At the DFT-r2SCAN level, NaW3C2N2 (space group P-3m1, trigonal) shows a mass per unit volume of 12.18 g/cm³, an energy relative to competing phases of 209 meV per atom, an E_coh of 6.40 eV/atom and a DOS at EF of 0.46 per eV per atom.